First-principles data

unsupported 3-cation-layer HfO2 (112) slab cleaved from the tetragonal P42/nmc phase, indexing cell: 3.6 × 3.6 × 5.2 Å, adsorbates: none, symmetry: constrained by PBEsol on r²SCAN+rVV10 geometries (remark: not checked against measurements) → energy of the parent bulk crystal relative to the bulk monoclinic (P21/c) phase 134.8 meV per cation
slab model of the antipolar orthorhombic Pbca Hf0.5Zr0.5O2 (100) surface (free-standing, 3 cation layers), indices based on a 10.0 × 5.2 × 5.1 Å unit cell, layered Hf/Zr ordering, bare surfaces by LDA on r²SCAN+rVV10 geometries (remark: not checked against measurements) → energy of the parent bulk crystal relative to the bulk monoclinic (P21/c) phase 26.8 meV per cation
freestanding (001)-oriented ZrO2 thin film 2 cation layers thick, cut from the ferroelectric orthorhombic Pca2_1 phase, polar c axis, OH⁻ groups added to the positive face and H⁺ ions to the negative face, 1 of each per 27 Å² surface cell by PBEsol on r²SCAN+rVV10 geometries (remark: not checked against measurements) → energy of the parent bulk crystal relative to the bulk monoclinic (P21/c) phase 52.3 meV per cation